[DFT (LDA)] Ge2SeTe (Cm), +1.5% biaxial strain in the (001) plane: total energy per atom referenced to zero strain = 2.559 meV/atom, average in-plane stress (σxx + σyy)/2 (tensile > 0) = 1.223 GPa
[DFT-PBEsol] BaIrGeO₆ (P312, #149), +1% biaxial strain in the (0001) plane (remark: doubtful): total energy per atom referenced to zero strain = 2.086 meV/atom, average in-plane stress (σxx + σyy)/2 (tensile > 0) = 2.512 GPa
[DFT-PBEsol] black orthorhombic CsPbI₃, -0.75% biaxial strain in the (001) plane: total energy per atom referenced to zero strain = 0.611 meV/atom, average in-plane stress (σxx + σyy)/2 (tensile > 0) = -0.190 GPa
[PET-OMat-S (machine-learned potential)] zincblende SiGe, +2% uniaxial strain along [001]: total energy per atom referenced to zero strain = 2.936 meV/atom, σ (uniaxial, tension positive) = 2.163 GPa